Computed values

We ran DD-PBE0 on HSE06 geometries on Hf-site W in HfZrO4 in No. 7 (polar orthorhombic phase, Hf and Zr in alternate (001) planes, charge -2, spin 1, about C1 symmetry, nucleus: Zr with 7 O at 2.04 to 2.27 Å, 3.42 Å from the atom with the most spin) (remark: not checked against measurements; this charge is never the stable one) and found that its ⁹¹Zr quadrupole coupling constant C_Q is 19.0 MHz.
When Zr-site Ga adjacent to O-site Cl in m-ZrO2 (charge -1, spin 1/2, on the O site with 3 Zr at a mean 2.09 Å, about C1 symmetry, nucleus: Zr with 7 O at 2.05 to 2.30 Å, 5.64 Å from the atom with the most spin) is calculated with HSE06 (remark: not checked against measurements; this charge is never the stable one), the ⁹¹Zr quadrupole coupling constant C_Q is -26.1 MHz and the η_Q is 0.23.